Calculations on ordered In₀.₅Ga₀.₅P(100) in Pmn2₁ (8.1 Å film) with revTPSS yield an ionisation energy of 5.46 eV. Calculations on a two-dimensional (2D) nanosheet of HfSSe in P3m1 (1 layer) with DFT-LDA (remark: doubtful) yield an ionisation energy of 6.05 eV. Calculations on 2H-silicon(0001) (9.5 Å film, hydrogen-capped) with WC yield an ionisation energy of 4.60 eV. With DFT (PBE), we obtain for orthorhombic magnesium silicon nitride(100) in Pna2₁ (8.0 Å film) an ionisation energy of 4.78 eV. Calculations on a two-dimensional (2D) nanosheet of ZrSn₂SeS₅ with HSE03 (remark: doubtful) yield an ionisation energy of 6.86 eV. Calculations on palladium diselenide(110) in Pa-3 (4.5 Å film) with DFT (PBEsol) yield an ionisation energy of 5.08 eV. With TPSS, we obtain for a two-dimensional (2D) nanosheet of SnSb₂Te₄ in R-3m (1 layer) an ionisation energy of 4.89 eV. Calculations on a two-dimensional (2D) nanosheet of 4H-lead iodide (3 layers) with r²SCAN+D3(BJ) yield an ionisation energy of 6.52 eV.